Computed values

indium nitride, Mo substitutional on In, charge state +3, free-carrier scattering neglected, defect concentration 1 × 10²⁰ cm⁻³, directionally averaged
functional: PBEsol (partly with r2SCAN force constants) + T-matrix and Boltzmann transport
remark: the same calculation in r2SCAN missed its lab check on dopants that give free carriers; the defect's scattering is probably a little low; the change in the bonds probably reaches beyond the atoms calculated; from a small supercell, whose images affect the defect strongly; the host's gap nearly or wholly closes in this functional
phonon thermal conductivity at room temperature with defect-induced force-constant changes but no mass difference: 50.2 W/m·K

gallium arsenide, Au substitutional on Ga, neutral charge state, spin moment 2 μB, defect density 1×10²⁰ cm⁻³
functional: HSE06 (partly with r2SCAN force constants) + T-matrix and Boltzmann transport
remark: the same calculation in r2SCAN missed its lab check; leaves out scattering by the defect's spin or reorientation; rough, as its electronic state depends on the k-points
lattice contribution to thermal conductivity at room temperature including boundary scattering with Lb = 20 nm: 5.23 W/m·K
lattice contribution to thermal conductivity at room temperature including boundary scattering with Lb = 100 nm: 8.96 W/m·K
lattice contribution to thermal conductivity at room temperature including boundary scattering with Lb = 1000 nm: 12.5 W/m·K

BN (F-43m), Fe on B's site, charge -2, 3 unpaired electrons, no free-carrier scattering
functional: r2SCAN + T-matrix and Boltzmann transport
remark: this method missed its lab check on dopants that give free carriers; the defect's scattering is probably a little low; leaves out scattering by the defect's spin or reorientation
κph (T = 300 K, n_def = 1 × 10¹⁷ cm⁻³): 811 W/m·K
phonon heat conductivity for 1 × 10¹⁸ defects per cubic centimetre at room temperature: 783 W/m·K
phonon thermal conductivity at room temperature and a defect density of 1 × 10¹⁹ cm⁻³: 644 W/m·K
lattice thermal conductivity at room temperature for a defect concentration of 1 × 10²⁰ cm⁻³: 322 W/m·K
lattice thermal conductivity at room temperature for a defect concentration of 1 × 10²¹ cm⁻³: 103 W/m·K

zinc oxide, Co substitutional on Zn, q = +1, S = 4/2, without phonon–carrier scattering, orientational average
functional: HSE06 (partly with r2SCAN force constants) + T-matrix and Boltzmann transport
remark: the same calculation in r2SCAN missed its lab check on dopants that give free carriers; the defect's scattering is probably a little low; leaves out scattering by the defect's spin or reorientation; the change in the bonds probably reaches beyond the atoms calculated
κph (T = 300 K, n_def = 1 × 10¹⁷ cm⁻³): 54.1 W/m·K
phonon heat conductivity for 1 × 10¹⁸ defects per cubic centimetre at room temperature: 54.1 W/m·K
phonon thermal conductivity at room temperature and a defect density of 1 × 10¹⁹ cm⁻³: 53.6 W/m·K
lattice thermal conductivity at room temperature for a defect concentration of 1 × 10²⁰ cm⁻³: 49.2 W/m·K
lattice thermal conductivity at room temperature for a defect concentration of 1 × 10²¹ cm⁻³: 31.5 W/m·K

zincblende GeSi (F-43m, cubic), Pt at an interstitial site, ordered structure, neutral charge state, defect concentration 1×10²⁰ cm⁻³
functional: PBEsol (partly with r2SCAN force constants) + T-matrix and Boltzmann transport
remark: the same calculation in r2SCAN missed its lab check; may not be converged in the phonon mesh; from a small supercell, whose images affect the defect strongly; the real, disordered material conducts heat much less well; rough, as an atom is too loosely held to be harmonic
κ_lat at room temperature with defect-induced IFC changes alone (defect mass set to zero): 53.7 W/m·K

4H-silicon carbide (P63mc, hexagonal), Nb substitutional on Si, 4H, Si(k) site, charge state -1, 2 unpaired electrons, free-carrier scattering neglected, defect concentration 1 × 10²⁰ cm⁻³, directionally averaged
functional: r2SCAN + T-matrix and Boltzmann transport
remark: this method missed its lab check on dopants that give free carriers; the defect's scattering is probably a little low; leaves out scattering by the defect's spin or reorientation; rough, as its electronic state depends on the k-points
phonon thermal conductivity at room temperature with defect-induced force-constant changes but no mass difference: 236 W/m·K

aluminum nitride, Cr at an interstitial site, 1 × 10^20 defects per cm^3, each with charge +3 and 3 unpaired electrons, no scattering by free carriers, mean over crystal directions
functional: PBEsol (partly with r2SCAN force constants) + T-matrix and Boltzmann transport
remark: the same calculation in r2SCAN missed its lab check on dopants that give free carriers; the defect's scattering is probably a little low; leaves out scattering by the defect's spin or reorientation
lattice contribution to thermal conductivity at room temperature including boundary scattering with Lb = 20 nm: 23.9 W/m·K
lattice contribution to thermal conductivity at room temperature including boundary scattering with Lb = 100 nm: 45.4 W/m·K
lattice contribution to thermal conductivity at room temperature including boundary scattering with Lb = 1000 nm: 75.8 W/m·K

rutile SnO2 (P42/mnm), interstitial Fe, charge +2, 4 unpaired electrons, no free-carrier scattering, 1e20 defects/cm³, averaged over directions
functional: HSE06 (partly with r2SCAN force constants) + T-matrix and Boltzmann transport
remark: the same calculation in r2SCAN missed its lab check on dopants that give free carriers; the defect's scattering is probably a little low; leaves out scattering by the defect's spin or reorientation
lattice contribution to thermal conductivity at room temperature including boundary scattering with Lb = 20 nm: 9.41 W/m·K
lattice contribution to thermal conductivity at room temperature including boundary scattering with Lb = 100 nm: 15.8 W/m·K
lattice contribution to thermal conductivity at room temperature including boundary scattering with Lb = 1000 nm: 24.0 W/m·K

zinc-blende GaP (F-43m), interstitial Al, charge +1, no free-carrier scattering
functional: r2SCAN + T-matrix and Boltzmann transport
remark: this method missed its lab check on dopants that give free carriers; the defect's scattering is probably a little low; may not be converged in the phonon mesh
κph (T = 300 K, n_def = 1 × 10¹⁷ cm⁻³): 102 W/m·K
phonon heat conductivity for 1 × 10¹⁸ defects per cubic centimetre at room temperature: 93.2 W/m·K
phonon thermal conductivity at room temperature and a defect density of 1 × 10¹⁹ cm⁻³: 64.6 W/m·K
lattice thermal conductivity at room temperature for a defect concentration of 1 × 10²⁰ cm⁻³: 32.7 W/m·K
lattice thermal conductivity at room temperature for a defect concentration of 1 × 10²¹ cm⁻³: 15.5 W/m·K

corundum-type gallium oxide, W substitutional on Ga, defect charge +3, concentration 1e20 cm⁻³, carrier-phonon scattering not included
functional: PBEsol (partly with r2SCAN force constants) + T-matrix and Boltzmann transport
remark: the same calculation in r2SCAN missed its lab check on dopants that give free carriers; the defect's scattering is probably a little low
in-plane (⊥ c) lattice thermal conductivity at room temperature: 11.2 W/m·K
κph(300 K) along c: 11.9 W/m·K

beta-silicon nitride (P63/m, hexagonal), Cd substitutional on Si, q = -2, without phonon-carrier scattering, orientational average
functional: r2SCAN + T-matrix and Boltzmann transport
remark: this method missed its lab check on dopants that give free carriers; the defect's scattering is probably a little low; rough, as it's largely extrapolated to long waves; this method makes the pure crystal's conductivity far too high
lattice thermal conductivity at room temperature for a defect concentration of 1 × 10²¹ cm⁻³: 17.0 W/m·K

aluminum antimonide, Ti substitutional on Al, q = -1, 2 unpaired spins, without phonon-carrier scattering
functional: PBEsol (partly with r2SCAN force constants) + T-matrix and Boltzmann transport
remark: the same calculation in r2SCAN missed its lab check on dopants that give free carriers; the defect's scattering is probably a little low; leaves out scattering by the defect's spin or reorientation
κph (T = 300 K, n_def = 1 × 10¹⁷ cm⁻³): 40.7 W/m·K
phonon heat conductivity for 1 × 10¹⁸ defects per cubic centimetre at room temperature: 40.1 W/m·K
phonon thermal conductivity at room temperature and a defect density of 1 × 10¹⁹ cm⁻³: 35.5 W/m·K
lattice thermal conductivity at room temperature for a defect concentration of 1 × 10²⁰ cm⁻³: 21.8 W/m·K
lattice thermal conductivity at room temperature for a defect concentration of 1 × 10²¹ cm⁻³: 9.13 W/m·K

gallium nitride, Ni at an interstitial site, defect charge q = 0, orientation-averaged
functional: PBEsol (partly with r2SCAN force constants) + T-matrix and Boltzmann transport
remark: the same calculation in r2SCAN missed its lab check; rough, as an atom is too loosely held to be harmonic
κph (T = 300 K, n_def = 1 × 10¹⁷ cm⁻³): 224 W/m·K
phonon heat conductivity for 1 × 10¹⁸ defects per cubic centimetre at room temperature: 217 W/m·K
phonon thermal conductivity at room temperature and a defect density of 1 × 10¹⁹ cm⁻³: 175 W/m·K
lattice thermal conductivity at room temperature for a defect concentration of 1 × 10²⁰ cm⁻³: 72.5 W/m·K
lattice thermal conductivity at room temperature for a defect concentration of 1 × 10²¹ cm⁻³: 15.4 W/m·K

monoclinic HfO2 (P21/c), interstitial F, charge -1, no free-carrier scattering, 1e20 defects/cm³, averaged over directions
functional: HSE06 (partly with r2SCAN force constants) + T-matrix and Boltzmann transport
remark: the same calculation in r2SCAN missed its lab check on dopants that give free carriers; the defect's scattering is probably a little low; the host's anharmonic force constants fit less well than usual
κ_lat at room temperature with defect-induced IFC changes alone (defect mass set to zero): 10.9 W/m·K

ZnInGaO4 (R3m), Ce on Ga's site, ordered model, charge +1, no free-carrier scattering, 1e20 defects/cm³, averaged over directions
functional: r2SCAN + T-matrix and Boltzmann transport
remark: this method missed its lab check on dopants that give free carriers; the defect's scattering is probably a little low; the real, disordered material conducts heat much less well
phonon thermal conductivity at room temperature with defect-induced force-constant changes but no mass difference: 20.6 W/m·K

cubic carbon (Fd-3m, cubic), La on a lattice site, charge 0, 1 unpaired e⁻, defect conc. 1E20/cm³
functional: r2SCAN + T-matrix and Boltzmann transport
remark: this method missed its lab check; leaves out scattering by the defect's spin or reorientation; rough, as its electronic state depends on the k-points; the force constants are rough
phonon thermal conductivity at room temperature with the defect's mass mismatch but unchanged force constants: 512 W/m·K
phonon thermal conductivity at room temperature with defect-induced force-constant changes but no mass difference: 580 W/m·K